MoO2I2* → MoO2I* + I* on Mo(321) | RPBE//rev-vdW-DF2 (remark: this method puts whole depositions too far uphill) | ΔE_r (each adsorbed species calculated separately): -0.24 eV
the reaction Ru(C6H6)(chd)* + O* → Ru(cyclo[CCHCHCHCHCH])(chd)* + OH* on Ru(0001), chd: 1,3-cyclohexadiene | optB88-vdW//rev-vdW-DF2 (remark: this method puts whole depositions too far uphill) | ΔE_r (each adsorbed species calculated separately): -1.73 eV